| Compound | Symmetry | Method | Remark | Result |
|---|---|---|---|---|
| Mo3Al2C(100) on Mo(100) | - | r²SCAN+rVV10 | - | work of separation 6.03 J/m²; shortest distance across 2.10 Å; contact potential 0.267 eV |
| Pm-3m HoMg(110) on R-3c IrF3(01-12) | - | r²SCAN+rVV10 | this method failed a lab check: work of separation | work of separation 4.70 J/m² |
| Nb(110) on Al2O3(100) (β-gallia type) | - | r²SCAN+rVV10 | - | spacing 2.45 Å |
| Zr3AlN(021) on Mg2V2O7(001) | - | r²SCAN+rVV10 | - | shortest distance across 1.84 Å; interface dipole -0.254 eV |
| Y3NbO7 | C222_1 | hybrid DFT (HSE06) | - | theoretical least direct gap 4.66 eV; theoretical band gap with spin-orbit coupling 4.41 eV |
| SrTiO3(110) on top of GdScO3(100) | - | r²SCAN+rVV10 with HSE06 band edges | 4f levels left out | valence offset (film less substrate) 0.212 eV; conduction offset (film less substrate) -2.74 eV |
| WP2(111) on AlInP2(100) [zincblende (110)] | - | r²SCAN+rVV10 | - | shortest distance across 2.15 Å; interface dipole -0.138 eV |
| In7GaP8 | F-43m | hybrid DFT (HSE06) | - | theoretical band gap with spin-orbit coupling 1.37 eV |
| Ag2BaS2(0001) on top of trigonal La2O3(0001) | - | r²SCAN+rVV10 with HSE06 band edges | - | valence offset (film less substrate) 1.13 eV; conduction offset (film less substrate) -2.16 eV |
| junction between Si0.25Ge0.65625Sn0.09375 and SiGe (46.875% Ge) grown on Ge(110) | - | HSE06+SOC | - | electron barrier from the first layer into the second -0.144 eV; hole barrier from the first layer into the second 0.318 eV; theoretical first layer's gap 0.709 eV; theoretical second layer's gap 0.884 eV |
| VIr3(110) on AuSn(0001) | - | r²SCAN+rVV10 | - | work of separation 3.44 J/m²; shortest distance across 2.60 Å; contact potential 0.377 eV |
| Tm/ZnTe(001) contact | - | r²SCAN with HSE06 band edges | this method failed a lab check: a barrier's change between two contacts on one III–V crystal; this method failed a lab check: a barrier's change between two nitrides or other such compounds on Si or Ge; 4f levels left out | electron barrier 0.602 eV; hole barrier 1.36 eV |
| Fd-3m LuRh2(110) on Fd-3m La2Hf2O7(110) | - | r²SCAN+rVV10 | - | shortest distance across 2.10 Å; interface dipole 1.20 eV |
| R-3m CaCN2(01-12) on Fd-3m Si(110), fit 3 | - | r²SCAN+rVV10 with HSE06 band edges | - | valence offset (film less substrate) -3.16 eV; conduction offset (film less substrate) 0.575 eV |
| Sc5GeTe4 | R-3m | r²SCAN+rVV10 | - | shear modulus 40 GPa; Young's modulus 100 GPa |
| AuSn(10-11) on BaNb4O6(001) | - | r²SCAN+rVV10 | - | work of separation 1.05 J/m²; shortest distance across 2.41 Å; contact potential 3.46 eV |